First-principles data

PBEsol gives a cadmium substitutional on indium (Cd_{In}) in orthorhombic yttrium scandium indium nitride YSc2InN4 (Cmmm) (1/6 substitution) a substitution energy of 1.73 eV.
PBEsol predicts that a sodium substitutional on copper (Na_{Cu}) in L12 Au3Cu (1/8 substitution) has a substitution energy of -0.45 eV.
r²SCAN gives a calcium substitutional on strontium (Ca_{Sr}) (site 1 of 2) in tetragonal Sr8Sb5Te (I-4) (1/16 substitution) a substitution energy of 0.21 eV.
PBEsol gives Sn substituting for S (site 2 of 3) in Cu2C3S3 (P-1) (1 in 12) a substitution energy of 1.19 eV.
vdW-DF2 predicts that As substituting for C in BaNCOI (Pnma) (1 in 8) (remark: doubtful: it includes the strain energy of another functional's geometry) has a substitution energy of 3.30 eV.
MACE-MPA-0+D3(BJ) (machine-learned potential) gives a lutetium substitutional on tin (Lu_{Sn}) in 1T-SnSe2 (P-3m1) (1/9 substitution) a substitution energy of -2.67 eV.
PBEsol predicts that a chlorine substitutional on sulfur (Cl_{S}) (next to 3 In and 1 Mg) in rhombohedral magnesium manganese indium sulfide MgMnIn4S8 (R3m) (1/16 substitution) (remark: not the ground state) has a substitution energy of -0.10 eV.
r²SCAN predicts that Hg substituting for In in AuAg2In (I-4m2) (1 in 8) has a substitution energy of 0.36 eV.
BEEF-vdW gives a hafnium substitutional on calcium (Hf_{Ca}) in orthorhombic Ca2Pd4Ge3Si (C222) (1/6 substitution) (remark: doubtful: it includes the strain energy of another functional's geometry) a substitution energy of 1.53 eV.
PBEsol predicts that an antimony substitutional on cadmium (Sb_{Cd}) in zinc-blende CdS (F-43m) (1/16 substitution) has a substitution energy of 2.68 eV.
HSE06 predicts that a titanium substitutional on lithium (Ti_{Li}) (site 2 of 2) in Föppl-structure LiO (1/16 substitution) (remark: doubtful: it includes the strain energy of another functional's geometry) has a substitution energy of -5.01 eV.
PBEsol predicts that an arsenic substitutional on tin (As_{Sn}) in chalcopyrite CdSnP2 (1/8 substitution) has a substitution energy of 1.27 eV.